Calculations on Au5Ni4 (space group I4/mmm, No. 139) with DFT-PBEsol yield a volume of 14.1 Å³ per atom. With hybrid DFT (HSE06), we obtain for a substitutional vanadium impurity at the Al site in B2 PdAl (space group Pm-3m, No. 221) (1-in-16 replacement) a density of states within about 0.4 eV of the Fermi level of 0.297 states/eV per atom, a spin polarisation near the Fermi level of 8.56 %, a net spin moment of the cell of 3.505 μB and a largest spin moment on one atom of 2.706 μB. Calculations on NaIrS2(11-20) (space group P-3m1, No. 164) (film 7.3 angstroms in thickness) with HISS yield an electron affinity of 3.67 eV. Calculations on Ba2SnBi2 (space group P4/mbm) with hybrid DFT (HSE06) yield a density of states within about 0.4 eV of the Fermi level of 0.394 states/eV per atom. Calculations on Hg8N4ICl3 (space group P-3m1) with hybrid DFT (HSE06) yield an energy of formation of 0.14 eV per atom. Calculations on Se substituting for P (next to 4 Nb and 2 Ta) in TaNb3AsP3 (space group C2) (16.7% Se) with DFT (r2SCAN) yield a theoretical gap between filled and empty levels of 0.000 eV. Calculations on SrHOCl(11-20) (space group P63mc, No. 186) (film 6.2 angstroms in thickness) with DFT (r2SCAN) yield a theoretical band gap of 4.72 eV. With DFT-PBEsol, we obtain for a (010) slab of copper germanium sulfide (Cu2GeS3) (space group Cmc21, No. 36) (film 9.6 angstroms in thickness) an ionization potential of 5.01 eV.